Within r2SCAN+rVV10, initially bare Al(111), after adsorbing 14.5 S per nm² (0.83 nm² cell) (remark: a rebuilt layer, which a real surface needn't reach) is found to have a mean net atomic charge (Bader) of added S with 3 Al neighbours of -1.59 e and an average S-Al distance for added S with 3 bonded Al neighbors of 2.344 Å.
initially clean amorphous HfO2 with 7.5 O atoms per nm² each replaced by 2 Cl (1.20 nm² slab cell) was studied in r2SCAN+rVV10 (remark: a rebuilt layer, which a real surface needn't reach; one patch of a glass that a learned potential made; the slab may be too thin), where its mean net atomic charge (Bader) of added Cl with 2 Hf neighbours equals -0.66 e and its average Cl-Hf distance for added Cl with 2 bonded Hf neighbors equals 2.575 Å.
SiO2 (amorphous, OH-terminated, rearranged) with Cl substituted for OH at an areal density of 4.1 nm⁻² (1.45 nm² slab cell) was studied in r2SCAN+rVV10 (remark: a rebuilt layer, which a real surface needn't reach; one patch of a glass that a learned potential made), where its mean net atomic charge (Bader) of added Cl with 1 Si neighbours equals -0.78 e and its average Cl-Si distance for added Cl with 1 bonded Si neighbors equals 2.017 Å.
initially clean rutile TiO2(110) with 7.8 adsorbed HCl molecules per nm² (1.15 nm² slab cell) was studied in r2SCAN+rVV10 (remark: a rebuilt layer, which a real surface needn't reach; sensitive to the slab's thickness), where its mean net atomic charge (Bader) of added Cl with 1 Ti neighbours equals -0.56 e and its average Cl-Ti distance for added Cl with 1 bonded Ti neighbors equals 2.302 Å.
Within r2SCAN+rVV10, a GaN(10-10) slab with 2.0 HCl per nm² adsorbed on its originally bare surface (0.99 nm² slab cell) is found to have a mean net atomic charge (Bader) of added H with 1 N neighbours of 0.41 e and an average H-N distance for added H with 1 bonded N neighbors of 1.023 Å.
Within r2SCAN+rVV10, initially bare Si(100), with buckled dimers (p(2×2)), after adsorbing 6.8 Cl per nm² (1.18 nm² cell) is found to have a mean net atomic charge (Bader) of added Cl with 1 Si neighbours of -0.76 e and an average Cl-Si distance for added Cl with 1 bonded Si neighbors of 2.058 Å.
Mo(110) slab, initially bare, with N surface coverage of 3.6 atoms per square nanometre (0.84 nm² slab cell) was studied in r2SCAN+rVV10, where its mean net atomic charge (Bader) of added N with 3 Mo neighbours equals -1.29 e and its average N-Mo distance for added N with 3 bonded Mo neighbors equals 2.016 Å.
Within r2SCAN+rVV10, the initially bare amorphous Al2O3 surface at an adsorbed HCl coverage of 2.7 nm⁻² (1.11 nm² slab cell) (remark: a rebuilt layer, which a real surface needn't reach; one patch of a glass that a learned potential made) is found to have a mean net atomic charge (Bader) of added H with 1 O neighbours of 0.63 e and an average H-O distance for added H with 1 bonded O neighbors of 0.987 Å.
a fluorinated w-ZnO(0001) slab (bridging F: 5.6 nm⁻²) with 3.7 HF nm⁻² adsorbed (1.08 nm² slab cell) was studied in r2SCAN+rVV10 (remark: a rebuilt layer, which a real surface needn't reach; the polar slab has an unscreened field), where its mean atoms-in-molecules (AIM) charge on added F attached to 4 Zn and sitting more than 0.6 Å below the highest of them equals -0.80 e and its average F-Zn bond length for added F bonded to 4 Zn (at least one of them more than 0.6 Å above the F) equals 2.194 Å.
Within r2SCAN+rVV10, fluorinated bixbyite In2O3(111) with 3.4 bridging F/nm², after substituting 2 F for each of 0.6 O/nm² (1.78 nm² slab cell) is found to have a mean net atomic charge (Bader) of added F with 3 In neighbours of -0.79 e and an average F-In distance for added F with 3 bonded In neighbors of 2.386 Å.
OH-terminated β-Ga2O3(010) (5.8 terminal and 5.8 bridging groups per nm²) after exchange of 0.7 OH groups per nm² for bromine (1.37 nm² slab cell) was studied in r2SCAN+rVV10, where its mean net atomic charge (Bader) of added Br with 1 Ga neighbours equals -0.59 e and its average Br-Ga distance for added Br with 1 bonded Ga neighbors equals 2.394 Å.
Within r2SCAN+rVV10, the reconstructed fluorinated monoclinic ZrO2(-111) surface bearing F, after replacement of 1.5 O atoms per nm² with 2 F each (1.33 nm² slab cell) (remark: a rebuilt layer, which a real surface needn't reach) is found to have a mean net atomic charge (Bader) of added F with 2 Zr neighbours of -0.75 e and an average F-Zr distance for added F with 2 bonded Zr neighbors of 2.106 Å.